First-principles data

Compound; Symmetry; Method; Result; lab value
Sr3AsClBr2; #123; r²SCAN; "lowest optical phonon at the zone centre (negative if imaginary) 31.83 cm⁻¹; mean electronic relative permittivity 4.107; long-wavelength refractive index (mean over directions) 2.027"; -
wurtzite GaN; P63mc; GAM; "lowest optical phonon at the zone centre (negative if imaginary) 130.0 cm⁻¹; mean electronic relative permittivity 5.878; long-wavelength refractive index (mean over directions) 2.425; birefringence (extraordinary less ordinary index) 0.036"; electronic permittivity = 5.4 (wurtzite), refractive index = 2.32 (at 1550 nm)
Ba2ScTiO6; #225; SevenNet-l3i5 (machine-learned potential); lowest optical phonon at the zone centre (negative if imaginary) 108.5 cm⁻¹; -
MgPd3Ag2; #164; PET-OMat-S (machine-learned potential); lowest optical phonon at the zone centre (negative if imaginary) 82.52 cm⁻¹; -